We ran DFT-r2SCAN on Mg8Au [I4/mmm] and found that its Au-site Vzz is 5.86 ×10²¹ V/m², its EFG asymmetry parameter η at the Au site is 0.00, its absolute value of eQV_zz/h at the gold nucleus is 77.5 MHz and its highest-frequency Au NQR line is 38.8 MHz. We ran DFT-r2SCAN on ordered Mg0.5Hg0.5S [Pmc2_1, orthorhombic] and found that its absolute value of eQV_zz/h at the mercury nucleus is 25.3 MHz and its highest-frequency Hg NQR line is 12.7 MHz. We ran r²SCAN+rVV10 with HSE06 band edges on Pnma SnS(100) on C2/m As2Te3(001) (remark: this method missed its lab check) and found that its valence band offset of SnS with respect to As2Te3 is -0.03 eV. When negative charge carriers (e⁻) in zirconium silicon telluride [P4/nmm, tetragonal] is calculated with r²SCAN with spin–orbit coupling (remark: The undoped crystal's own electrons and holes change the coefficient by 10 μV/K or more up to 10²¹ per cm³ at 300 K, up to 10²¹ at 600 K and up to 10²¹ at 900 K, and the second set's often at heavier doping and lower temperature too. Those values hang on the overlap, and on giving electrons and holes the same relaxation time. r2SCAN can close a real gap. HSE06 gives these bands no gap), the thermopower at 300 K for a doping level of 1e+18 cm⁻³ is -4 μV K⁻¹ and the thermopower at 300 K for a doping level of 1e+19 cm⁻³ is -4 μV K⁻¹. When kieserite-type FeSO4·H2O (temp. 300 K) is calculated with r²SCAN+U, the Γ_4ph as a percentage of Γ_total for heat-carrying phonons is 16 and the percent of lattice heat conduction due to interband phonon tunneling is 11. When barium germanate [P2_12_12_1, orthorhombic] is calculated with DFT-r2SCAN, the a-axis thermal pressure coefficient at 300 K is 2.4 MPa/K, the ∂Pb/∂T at constant strain at 300 K is 2.4 MPa/K and the thermal pressure coefficient along the c axis at 300 K is 1.8 MPa/K. When Pb3SnSe4 [P4/mmm] is calculated with r²SCAN+rVV10, the Sn-site Vzz is -0.31 ×10²¹ V/m² and the EFG asymmetry parameter η at the Sn site is 0.00. When LaGd2Mg3Ir3 [Amm2, orthorhombic] is calculated with DFT-r2SCAN, the EFG asymmetry parameter η at the La site is 0.02. We ran r²SCAN+rVV10 shifted to the HSE06 gap on K3CeBi2Se6 [C2/m, monoclinic] and found that its refractive index at 589 nm normal to the ab plane is 2.40, its refractive index along the b axis at 589 nm is 2.62 and its RI at 589 nm (along a) is 2.62. When K2HgUI6 [R3] is calculated with r²SCAN+U, the Hg-site Vzz is 0.71 ×10²¹ V/m², the EFG asymmetry parameter η at the Hg site is 0.00, the absolute value of eQV_zz/h at the mercury nucleus is 6.62 MHz and the highest-frequency Hg NQR line is 3.31 MHz. When nickel on the indium site (NiIn) in ordered InAs0.75P0.25 [P-43m, cubic] is calculated with r²SCAN+rVV10 with HSE06 band edges (remark: further charges may be stable), the free-to-bound emission linewidth at 300 K (hole capture in charge state -1) is 0.19 eV. When BaAu2In [P6_3/mmc, hexagonal] is calculated with DFT-r2SCAN, the Au-site Vzz is 25.2 ×10²¹ V/m² and the EFG asymmetry parameter η at the Au site is 0.00. We ran DFT-HSE06 on BaLa2CoS5 [I4/mcm, tetragonal] and found that its calculated lowest direct bandgap is 2.50 eV. We ran r²SCAN with spin–orbit coupling on CrNiB [C2/m, monoclinic] and found that its magnetic anisotropy energy density is 0.38 MJ/m³ and its E_MCA is 0.067 meV per magnetic atom. We ran HSE06 with spin–orbit coupling on BiGaS3 [Ama2] and found that its σ/τ (undoped, 900 K) is 3.7e-05 ×10¹⁸ per Ω m s. We ran HSE06 with spin–orbit coupling on holes in Ba4InSbO8 [Cmmm] and found that its peak τ-scaled power factor σS²/τ at 300 K is 9.1 ×10¹⁰ W/(m K² s), its peak τ-scaled power factor σS²/τ at 600 K is 18 ×10¹⁰ W/(m K² s) and its peak τ-scaled power factor σS²/τ at 900 K is 24 ×10¹⁰ W/(m K² s). We ran r²SCAN+rVV10 with HSE06 band edges on Zn(0001) on LiGaO2(100) (β-NaFeO2 structure) and found that its Ec − EF at the interface is 1.81 eV. When a tungsten self-interstitial (W_i) in γ-bismuth tungstate (optimal growth conditions for forming the defect) is calculated with r²SCAN with HSE06 band edges, the energy of defect formation with the Fermi level at the gap centre is -1.41 eV. We ran HSE06 with spin–orbit coupling on In0.125Al0.3125Ga0.5625N/In0.1875Ga0.8125N grown on ZnO(0001) (remark: this method failed a lab check: barrier for holes) and found that its valence band offset of In0.125Al0.3125Ga0.5625N with respect to In0.1875Ga0.8125N is -0.205 eV. When K3Ho(PO4)2 [P2_1/m, monoclinic] (temp. 600 K) is calculated with DFT-r2SCAN, the phonon frequency at which cumulative κ_lat reaches 90% of the total is 295 1/cm. When AlP0.6875Sb0.3125/In0.4375Al0.5625P grown on GaAs(001) is calculated with HSE06 with spin–orbit coupling (remark: the electron barrier from the first layer into the second and hole barrier from the first layer into the second missed their lab checks), the conduction band offset of In0.4375Al0.5625P with respect to AlP0.6875Sb0.3125 is 0.171 eV. We ran DFT-r2SCAN on NiPt4Cu3 [I4/mmm, tetragonal] and found that its Pt-site Vzz is 5.89 ×10²¹ V/m² and its EFG asymmetry parameter η at the Pt site is 0.21. When ordered Hf0.5Ti0.5Fe2 [P-3m1, trigonal] is calculated with r²SCAN with spin–orbit coupling, the magnetic anisotropy energy density is 0.099 MJ/m³, the E_MCA is 0.013 meV per magnetic atom, the μ₀H_K is 0.25 T, the hardness parameter κ is 0.36 and the theoretical (BH)_max is 148 kJ/m³. We ran DFT-r2SCAN on the 193Ir Mössbauer spectrum of LaIrPd [Imma] and found that its quadrupole splitting (QS) at the Ir site is -3.55 mm/s, its Ir-site Vzz is -22.9 ×10²¹ V/m² and its EFG asymmetry parameter η at the Ir site is 0.17.